DFT results

[mBEEF] intermetallic RhPtNi2 (P4mm, tetragonal): DOS near E_F (about ±0.2 eV) = 1.075 states/eV per atom, average Fermi velocity = 3.516 10⁵ m/s, spin polarization around the Fermi energy = -31.05 %, highest spin moment of any atom = 0.915 μB
[r²SCAN] intermetallic MgPdAuZn, slab cut parallel to the (110) plane, about 13 Å thick, with Ag for the outermost Au: DOS near E_F (about ±0.2 eV) = 0.371 states/eV per atom